Compound & System & Functional & Remark & Result \\
\hline
a-Zr33.33O66.67 (at.%) & substitutional S impurity at the O site (S_O), mean over sites & HSE & this method missed its lab check; a learned potential made the glass & ε_vert(+2→+1) − E_VBM 4.93 eV; vertical charge transition level below the CBM, charge +2 to +1 0.32 eV; ε_vert(+1→+2) − E_VBM 0.74 eV; vertical charge transition level below the CBM, charge +1 to +2 4.46 eV; ε_vert(+1→0) − E_VBM 3.54 eV; vertical charge transition level below the CBM, charge +1 to 0 1.67 eV \\
a-Si42.86N57.14 (at.%) & substitutional Au impurity at the Si site (Au_Si), mean over sites & HSE & this method missed its lab check in oxides; a learned potential made the glass & ε_vert(0→-1) − E_VBM 2.06 eV; vertical charge transition level below the CBM, charge 0 to -1 2.23 eV; ε_vert(-1→-2) − E_VBM 3.15 eV; vertical charge transition level below the CBM, charge -1 to -2 1.14 eV; ε_vert(-2→-1) − E_VBM 1.32 eV; vertical charge transition level below the CBM, charge -2 to -1 2.89 eV \\
amorphous HfAl2O5 & Zr on Hf's site, mean over sites & HSE & this method missed its lab check; a learned potential made the glass & ε_vert(-1→0) − E_VBM 3.89 eV; vertical charge transition level below the CBM, charge -1 to 0 1.86 eV \\
a-Ta28.57O71.43 (at.%) & substitutional Sb impurity at the Ta site (Sb_Ta), mean over sites & HSE & this method missed its lab check; a learned potential made the glass; only 1 of 6 sites gave a value & ε_vert(0→-1) − E_VBM 4.60 eV; vertical charge transition level below the CBM, charge 0 to -1 0.20 eV \\
amorphous Al2O3 & Li on Al's site, mean over sites & HSE & this method missed its lab check; a learned potential made the glass; only 3 of 6 sites gave a value & ε_vert(-2→-1) − E_VBM 0.59 eV; vertical charge transition level below the CBM, charge -2 to -1 4.90 eV \\
amorphous SiO2 & Nb on Si's site, mean over sites & HSE & this method missed its lab check; a learned potential made the glass; HSE06 spreads holes too much in silica; often inside a band & ε_vert(0→-1) − E_VBM 7.76 eV; vertical charge transition level below the CBM, charge 0 to -1 -0.27 eV \\
a-Ga40O60 (at.%) & substitutional B impurity at the Ga site (B_Ga), mean over sites & HSE & this method missed its lab check; a learned potential made the glass; only 3 of 6 sites gave a value & ε_vert(+1→0) − E_VBM 2.80 eV; vertical charge transition level below the CBM, charge +1 to 0 1.01 eV \\
a-Y40O60 (at.%) & substitutional Au impurity at the Y site (Au_Y), mean over sites & HSE & this method missed its lab check; a learned potential made the glass & ε_vert(-2→-1) − E_VBM 0.69 eV; vertical charge transition level below the CBM, charge -2 to -1 4.51 eV \\